Calculated properties

[r2SCAN molecular dynamics] (100) surface of MgO, initially bare, where 11.4 O per nm² are each replaced by 2 F, recoil ejection of MgF4 from the surface, whole MgF4 group kicked away from the surface along its normal, ligands shared with neighbours included, 1 Mg-F and 7 F-Mg surface bonds, Mg 0.45 Å below the topmost atom, 1.41 nm² slab cell at 0 K, single trajectory, 23.88 eV recoil (remark: the fragment may still share charge with the slab where its flight was stopped): normal kinetic energy of MgF4 at 7.95 fs = 21.70 eV, normal kinetic energy of MgF4 at 15.8 fs = 18.40 eV, normal kinetic energy of MgF4 at 24.54 fs = 15.28 eV, normal kinetic energy of MgF4 at 34.27 fs = 12.62 eV, normal kinetic energy of MgF4 at 44.66 fs = 10.44 eV, normal kinetic energy of MgF4 at 57.92 fs = 8.36 eV